First-principles data

r2SCAN+rVV10 predicts that PtInF6 [C2/m, #12] (remark: doubtful: the average over energy may be far from the value at the Fermi level itself, and can even change the other way) has a DOS within ~0.2 eV of EF of 0.627 states/eV per atom. GGA-PBEsol predicts that La2Pd6Zn [P-3m1, #164] has a DOS within ~0.2 eV of EF of 0.252 states/eV per atom, a shear modulus (VRH average) of 34.26 GPa, a Young's modulus (Voigt–Reuss–Hill average) of 94.04 GPa, an elastic stiffness constant C11 of 195.5 GPa, an elastic stiffness constant C12 of 88.01 GPa and an elastic stiffness constant C13 of 96.96 GPa. HISS predicts that a (100)-oriented HfNb4N5 surface [I4/m, #87] (10.5 Å film) has a DOS within ~0.2 eV of EF of 0.271 states/eV per atom. HSE12s gives the (10-10) surface of Y2Co3Ge [P63/mmc] (4.5 Å film) a DOS within ~0.2 eV of EF of 0.472 states/eV per atom and a largest local spin magnetic moment μ_spin of 2.156 μB. r²SCAN predicts that a (11-20)-oriented ordered In0.75Al0.25P surface [R-3m, #166] (9.5 Å film) has a DOS within ~0.2 eV of EF of 0.269 states/eV per atom. LDA predicts that a (100)-oriented CrP2 surface [C2/m, #12] (7.1 Å film) has a DOS within ~0.2 eV of EF of 0.585 states/eV per atom. r2SCAN+SOC gives the (001) surface of CeRuSn [C2/m] (4.8 Å film) (remark: doubtful: the average over energy may be far from the value at the Fermi level itself, and can even change the other way) a DOS within ~0.2 eV of EF of 0.949 states/eV per atom. v2-sregTM gives the (101) surface of Mg2Pt4Pd2B [I4/mmm] (13.9 Å film) (remark: doubtful) a DOS within ~0.2 eV of EF of 0.491 states/eV per atom.